DFT results

When yttrium-substituted HfO2 in the polar oIII phase (Pca2_1, 12.5 cat.% dopant aggregated on neighboring cation sites, compensated by V_O on 3.12% of the O sublattice) (stress-free Hf28Y4O62 supercell, uniform ferroelectric switching through the tetragonal phase) is calculated with r2SCAN+rVV10, the spontaneous polarization (half the charge switched along c) is 38.2 μC/cm², the mean travel of the anions relative to the cations is 0.414 Å and the effective charge of an anion over its travel is -2.01 e.
When wurtzite BeO with Zn on 25% of the cation sites (stress-free, one quasi-random Be36Zn12O48 cell, uniform polarization reversal through the layered hexagonal structure) is calculated with GGA-PBEsol, the spontaneous polarization (half the charge switched along c) is 111.5 μC/cm².
When Ga-Gd co-doped wurtzite AlN with 16.7% Ga and 16.7% Gd on the cation sites (stress-free, one Al32Ga8Gd8N48 SQS, homogeneous ferroelectric reversal along the path through the layered-hexagonal nonpolar reference) is calculated with r²SCAN, the spontaneous polarization (half the charge switched along c) is 121.1 μC/cm².
When wurtzite ZnS containing 25 at.% magnesium relative to total cations (stress-free, one Zn36Mg12S48 SQS, homogeneous ferroelectric reversal along the path through the layered-hexagonal nonpolar reference) is calculated with DFT-LDA, the spontaneous polarization (half the charge switched along c) is 63.5 μC/cm².